DFT results

| Compound | System | Theory | Remark | Result |
|---|---|---|---|---|
| biaxially strained (+1.5%) clean Si(001)-(2×1) | neutral Al atom on Si's site, surface cell area 2.44 nm² | r2SCAN+rVV10 | this method missed its lab check; a bare dimer is flat rather than buckled in some state; may include the trapping of the dopant's carrier; on this stretched face a flat dimer may be lower | E(top layer) − E(layer 9) -1.33 eV; layer-9-to-layer-2 segregation energy, negative values favour segregation -0.77 eV; energy of the atom in the third layer between the dimer rows relative to the ninth layer -0.54 eV; energy change on moving the atom from the ninth to the third layer, beneath a dimer row -0.87 eV; energy of the atom in the fourth layer between the dimer rows relative to the ninth layer -0.38 eV; segregation energy from layer 9 to layer 6, negative if favorable -0.14 eV |
| Cl/Ge(001)-(2×1) | neutral S atom on Ge's site, surface cell area 1.28 nm² | RPBE//r2SCAN+rVV10 | r2SCAN+rVV10 missed its lab check; includes a rearrangement of the surface; other bonds change too | E(top layer) − E(layer 9) -0.77 eV |